Simulation summary

Calculations on Ge hopping along O-Si⁴⁺-O at a Si(110)/SiO2 interface, model D (around 8: Si-O-Si 127° and 136°) with HSE06 (VASP, on a learned potential's structure, mesh: 2) yield an E_form vs. the atom in crystalline Si of 4.42 eV.

Calculations on the silicon migration pathway O–Si(IV)–O at the interface between (001) silicon and SiO2 (model A, around site 31, 161° and 148° Si–O–Si angles) with HSE06 hybrid DFT yield an E_form vs. the atom in crystalline Si of 4.63 eV and an energy difference for the hop (final minus initial) of -0.870 eV.

With HSE06 hybrid DFT, we obtain for the As jump from Si³⁺ to Si⁴⁺ via bridging O at a rough SiO2/Si(001) interface (across bridge 24, ∠Si–O–Si = 152°) an E_form vs. the atom in crystalline Si of 4.57 eV.

Calculations on the Cs jump along O-Al-O, with Al replacing Si⁴⁺, in glassy SiO2 (model A, around site 79, ∠Si-O-Si = 137° and 138°) with HSE06 (VASP, on relaxed structures, arrangements: 3) yield an E_form vs. the atom in crystalline Si of -12.13 eV.

With HSE06 hybrid DFT, we obtain for oxygen diffusion via the Si⁰-Si²⁺-O pathway in Si(001)/SiO2 interface model A (entry 12, d(Si-Si) = 2.33 Å, ∠Si-O-Si = 138°) an E_form vs. the atom in crystalline Si of -0.44 eV, an energy difference for the hop (final minus initial) of 4.60 eV and an Em of 5.04 eV.

Calculations on P hopping along Si¹⁺-O-Si²⁺ at a rough Si(001)/SiO2 interface (across 19: Si-O-Si 146°) with HSE06 hybrid DFT yield an E_form vs. the atom in crystalline Si of 2.50 eV, an energy difference for the hop (final minus initial) of 0.540 eV and an Em of 0.58 eV.

With HSE06 (CP2K, on relaxed structures, arrangements: 3), we obtain for an atom of boron jumping across site 5 along the 137° Si(III)–O–Si(IV) linkage at the interface of silicon (001) with SiO2 (model B) an E_form vs. the atom in crystalline Si of 1.97 eV.

With HSE06 hybrid DFT, we obtain for the lead hop from Si(II) to Si(IV) across bridge 26 (Si–O–Si angle 159°), with sulfur replacing the bridging oxygen, at a rough interface between (001) silicon and SiO2 an E_form vs. the atom in crystalline Si of 1.06 eV and an energy difference for the hop (final minus initial) of 0.120 eV.

Calculations on S hopping along Si⁰-Si²⁺-Ge(for O) at a Si(001)/SiO2 interface, model B (entry 45: Si-Si 2.33 Å, Si-O-Si 149°) at +1.0% strain with PET-MAD (a learned potential) yield an E_form vs. the atom in crystalline Si of -1.19 eV.

With r²SCAN (CP2K, relaxed, arrangements: 3), we obtain for the C jump along the O-Si⁴⁺-O unit at site 32, with Si-O-Si bond angles of 157° and 152°, in SiO2/Si(001) interface model B at an applied strain of +4.0% an E_form vs. the atom in crystalline Si of 2.33 eV.

With HSE06 (VASP, on a learned potential's structure, mesh: 2), we obtain for a single antimony atom diffusing along the Si⁰–Si⁺¹–O route at the model B interface of (001) silicon with SiO2 (entry 66, with a 2.44 Å Si–Si bond and a 167° Si–O–Si angle) an E_form vs. the atom in crystalline Si of 2.87 eV.

Calculations on Ca hop via O–Si⁴⁺–O in a-SiO2 (model A, site 98, θ(Si–O–Si) = 142°, 140°, strain ε = +2.0%) with HSE06 hybrid DFT yield an E_form vs. the atom in crystalline Si of -0.06 eV.

With r²SCAN (VASP, relaxed, arrangements: 3, cutoff ev: 600, force limit: 0.015, mesh: 3), we obtain for Ge hopping along Si²⁺-O-C(for Si³⁺) at a Si(110)/SiO2 interface, model D (across 12: Si-O-Si 134°) an E_form vs. the atom in crystalline Si of 2.42 eV.

With r²SCAN (VASP, relaxed, arrangements: 3), we obtain for P hopping along Si³⁺-NH(for O)-Si³⁺ at a Si(110)/SiO2 interface, model G (across 4: Si-O-Si 125°) an E_form vs. the atom in crystalline Si of 4.52 eV.

With HSE06 (VASP, on a learned potential's structure, mesh: 4), we obtain for Li hopping along O-Si⁴⁺-O at a Si(001)/SiO2 interface, model B (around 28: Si-O-Si 153° and 134°) at -1.5% strain an E_form vs. the atom in crystalline Si of -0.72 eV.

Calculations on Yb hop via O–Si⁴⁺–O in a-SiO2 (model A, site 110, θ(Si–O–Si) = 150°, 144°, strain ε = +2.0%) with PET-MAD (a learned potential) yield an E_form vs. the atom in crystalline Si of -4.45 eV.

With HSE06 (CP2K, on relaxed structures, arrangements: 3, auxiliary basis: admm-tz2p, mesh: 1, spin orbit: False), we obtain for Ga migration along Si²⁺-O-Si²⁺ at a thick Si(001)/SiO2 interface (model E, across site 19, Si-O-Si angle 150°) an E_form vs. the atom in crystalline Si of 2.85 eV.

Calculations on Si migration along the O–Sn–O path (Sn replacing Si⁴⁺) at the Si(110)/SiO2 interface (model D, around site 18, Si–O–Si angles of 130° and 127°) with HSE06 hybrid DFT yield an E_form vs. the atom in crystalline Si of 2.06 eV and an energy difference for the hop (final minus initial) of 0.280 eV.